DFT results

r2SCAN predicts that TiSi2 [Cmcm] (C49 structure, axes a < c < b, in shear on (001) along [100], other stresses relaxed) has a strain normal to the plane (at 1.4% shear strain) of 0.0 %, a strain normal to the plane (at 3.5% shear strain) of 0.2 %, a strain normal to the plane (at 7% shear strain) of 0.6 %, a strain normal to the plane (at 10.5% shear strain) of 1.4 % and a strain normal to the plane (at 14% shear strain) of 2.4 %.